DFT results

Crystal & Case & Theory & Remark & Q$_{Bader}$ of Mo (ground state) [e] & Atoms-in-molecules (AIM) charge on Mo with the core vacancy present and its charge counted [e] & Initial-state Mo 3d5/2 CLS range over like atoms (max − min) [eV] \\
\hline
clean Mo(110) surface & surface Mo atom (bonded to 10 Mo, and to Cl of the adsorbate; level with the adsorbate-free surface's top heavy atom; one of 5 alike) beside the adsorbed product of the step MoO2Cl* → MoO2* + Cl* (earlier: MoO2Cl2 dissociates at its bond to Cl), adsorbed at a surface density of 0.89 × 10¹⁴ per cm² & r²SCAN on r²SCAN+rVV10 geometries & the product may have lower forms & 0.13 & -0.30 & 0.11 \\